Task: estimate the PBE result for SrBaTi2O6 (P4/mmm).
Answer: minimum optical phonon frequency ω_min at the Γ point (imaginary modes negative) -196.4 cm⁻¹

Task: estimate the revPBE+D3(BJ) result for a nanosheet of Bi5SbSeTe8 (biaxial in-plane strain ε = +1%).
Answer: m_e* 0.10 m_0

Q: What does PET-MAD-S 1.6 (machine-learned potential) give for SnSi5Ge6 (P3m1)?
A: The cell volume per atom is 23 Å^3/atom.

Q: What does PBEsol give for ordered AlP0.5As0.5 (R3m, No. 160)?
A: The calculated direct band gap is 2.123 eV.

Task: estimate the rev-vdW-DF2 result for 2H-SiC (P63mc) (started as wurtzite).
Answer: ρ 3.185 g/cm^3, average distance from each atom to its closest neighbor 1.890 angstrom, lattice parameter a 3.086 angstrom, lattice constant c 5.069 angstrom and minimum distance from Si to any other atom 1.890 angstrom
In the lab, SiC (P63mc) shows a density of 3.2 g/cm³ (2H wurtzite, single crystal, X-ray density, X-ray diffraction) and a = 3.081, c = 5.039 Å (α, wurtzite).

Task: estimate the BLYP result for RhCuAl2 (P4mm, No. 99) (+2% (001) biaxial strain).
Answer: density of states within about 0.2 eV of the Fermi energy 0.464 states/eV per atom, avg. Fermi velocity v_F 5.111 10⁵ m/s, energy relative to the unstrained structure 6.244 meV/atom and average of the two in-plane principal stresses (tension taken as positive) 3.304 GPa

Q: What does HSE06 give for WTi3O8 (C2/m, No. 12) (+2% (001) biaxial strain)?
A: The largest single-site spin moment (m_max) is 1.091 μ_B.

Task: estimate the PBE result for ordered Zn0.5Hg0.5Te (R3m, No. 160) (+2% (0001) biaxial strain).
Answer: minimum optical phonon frequency ω_min at the Γ point (imaginary modes negative) 28.27 cm⁻¹